Computed values

Crystal & Space group & Case & Method & Remark & Result \\
\hline
Si-terminated NiSi2(111) surface with one Si atom at 3.0 Å depth replaced by Ti & - & - & rev-vdW-DF2 & - & height of the titanium atom over the uppermost atoms of the pristine surface -2.95 Å; deviation of the titanium atom from the regular lattice position 0.09 Å; Ti–Ni nearest-neighbour distance 2.34 Å; Ti–Si nearest-neighbour distance 2.69 Å; QTAIM charge of Ti 1.26 e; maximum relaxation distance of any host atom 0.12 Å \\
intermediate (IM) on the aqueous-phase pathway for Y–O bond breaking by HCl in the Y(OH)F(H2O)-OY(OH)2(H2O) cluster model of Y2O3 & - & 3 further explicit waters, etchant at 1 mol/L, its parts already together, a path on which the metal first binds the new group; at this point: with the bond whole and a new group other than water on the metal & ωB97M-V/SMD//B3LYP-D4 & - & Y–O(leaving group) Wiberg bond index 0.46; intrinsic atomic orbital (IAO) charge on the Y center 1.37 e; net atomic charge of the leaving O from IAO population analysis -0.82 e; Wiberg bond index of the newly formed Y–Cl bond 0.63 \\
gas-phase dissociative ionization e⁻ + GaMe3(C2H4) → GaMe3 + C2H4⁺ + 2 e⁻ & - & - & ωB97M-V//ωB97X-D3(BJ) & not checked against measurements & 0 K thermochemical threshold energy 10.45 eV \\
3C-SiC & F-43m & Ni on C's site, charge +2, Ni relaxed off the site, like an interstitial beside a vacancy, no free-carrier scattering & PBEsol (partly with r2SCAN force constants) + T-matrix and Boltzmann transport & the same calculation in r2SCAN missed its lab check on dopants that give free carriers; the defect's scattering is probably a little low; may not be converged in the phonon mesh; from a small supercell, whose images affect the defect strongly & lattice thermal conductivity (LTC) with 1 × 10^17 defects/cm^3 at T = 300 K 479 W m⁻¹ K⁻¹; lattice thermal conductivity κL (300 K, 1e18 defects/cm³) 453 W m⁻¹ K⁻¹; lattice thermal conductivity at 300 K for a defect concentration of 1 × 10¹⁹ cm⁻³ 334 W m⁻¹ K⁻¹; lattice thermal conductivity κL (300 K, 1e20 defects/cm³) 157 W m⁻¹ K⁻¹ \\
SiCl3 adsorbed on W(110) & - & - & optB88-vdW//rev-vdW-DF2 & the same calculation in rev-vdW-DF2 missed its lab check; some starts fell apart, so it may be short-lived & formation energy taking HCl(g), SiH4(g) and H2(g) as reference states -4.47 eV \\
an isolated pair of neutral Ne and La atoms & - & lowest electronic state found, positive if the La end is positive & scalar-relativistic r2SCAN & - & permanent dipole moment (PDM) at R = 0.2 Å -0.69 D; permanent dipole moment (PDM) at R = 0.25 Å -1.98 D; permanent dipole moment (PDM) at R = 0.3 Å -1.58 D; permanent dipole moment (PDM) at R = 0.35 Å -1.44 D; permanent dipole moment (PDM) at R = 0.4 Å -1.07 D; permanent dipole moment (PDM) at R = 0.45 Å -0.65 D \\
one added water molecule (whole or as two hydroxyls) in amorphous In-Ga-Zn oxide (In:Ga:Zn = 4:2:3) & - & at a site beside a void where it rests at charge 0 as two hydroxyls, with O bonded to Zn at 2.00 Å, In at 2.28 Å, In at 2.30 Å, and O bonded to Ga at 1.92 Å, In at 2.25 Å, Fermi level at the conduction band minimum, against water vapour & HSE06 & a learned potential made the glass; not checked against measurements, and a related check on crystals missed; without dispersion; one site in one model & E_form, charge state 0 -1.38 eV \\
I⁺ elimination from SiFClI2⁺ in vacuum to yield SiFClI & - & - & ωB97M-V//ωB97X-D3(BJ) & not checked against measurements & dissociation energy at 0 K 3.77 eV \\
reaction Si(OH)3-SiH2OH + HF2⁻ (Si-Si cleavage, aqueous, Si cluster model) & - & 3 further explicit waters, etchant at 1 mol/L, associative path & ωB97M-V/C-PCM//B3LYP-D4 & this method missed its lab check & Gibbs energy of activation at 25 °C taken as the largest increase from the reactants or any preceding minimum 56.5 kJ/mol; base-10 logarithm of the per-bond Eyring rate in s⁻¹ at 25 °C and an etchant concentration of 1 mol L⁻¹ 2.9 \\
amorphous In-Ga-Zn oxide (In:Ga:Zn = 1:2:1) & - & O atom (neighbours Zn at 1.98 Å (which has 5 O), Ga at 2.01 Å (5 O), In at 2.18 Å (5 O), In at 2.25 Å (5 O); 2.79 Å from the defect) at an O vacancy (charge +2; the missing O was bonded to 3 In; nearest metals In at 2.3 Å, In at 2.5 Å, In at 2.7 Å, Ga at 3.3 Å and Ga at 3.9 Å) & r²SCAN & not checked against measurements; a learned potential made the glass; without the cell's charged background, about 0.2 eV higher per unit of positive charge; with the core hole its sign may differ & initial-state contribution to the O 1s binding energy shift from the average over O atoms in the defect-free film 0.52 eV; initial-state ΔBE(O 1s) vs. the same atom without the defect 0.81 eV \\
H abstraction from N2H4* by Me-amd* yielding NH2NH* and HMe-amd* on the (111) surface of rhodium & - & HMe-amd: N,N'-dimethylacetamidine, Me-amd: N,N'-dimethylacetamidinate & rev-vdW-DF2 & not checked against measurements & reaction energy relative to isolated adsorbed species, without coadsorbate interactions -0.36 eV \\
reaction Ti(CH3)2Cp2* → Ti(CH3)Cp2* + CH3* on Si-terminated C54-TiSi2(111) & - & - & harmonic transition-state theory on rev-vdW-DF2 & this method missed its lab check on barriers; the barrier may be too low, as DFT didn't follow the whole path & base-10 logarithm of the forward reaction rate constant in s⁻¹ at 200 °C 11.0; base-10 logarithm of the forward reaction rate constant in s⁻¹ at 300 °C 11.2; base-10 logarithm of the forward reaction rate constant in s⁻¹ at 400 °C 11.4; log10 of the site-normalized backward rate constant in s⁻¹ at unit coverages, 300 °C 4.5; reactive sticking coefficient at 300 °C (log10) -0.7 \\